Within DFT-r2SCAN, monoclinic Hf₂Sn₄Nb₂O₁₃ (space group P2₁) is found to have a V/N of 15.0 Å³ per atom.